DFT-LDA gives ordered Mg0.25Zn0.5Hg0.25Se0.5Te0.5 (space group Pm, monoclinic) (remark: doubtful: it includes the strain energy of another functional's geometry) an energy relative to the composition-weighted average of Zn3HgSe2Te2 and Mg3HgSe2Te2 in their Amm2 forms of 10.15 meV per atom.